Simulation summary

Task: estimate the r2SCAN+rVV10 result for an SnS-type monolayer of PbGeS2 (Ge and S above, Pb and S below) (uniform polarization reversal at fixed lattice) (remark: not checked against measurements).
Answer: FE switching barrier height 208.98 meV per 4-atom cell

Q: What does r2SCAN give for a SnS-type PbSnSSe monolayer with Sn and Se on top and Pb and S on the bottom (uniform polarization reversal at fixed lattice) (remark: not checked against measurements)?
A: The FE switching barrier height is 17.54 meV per 4-atom cell.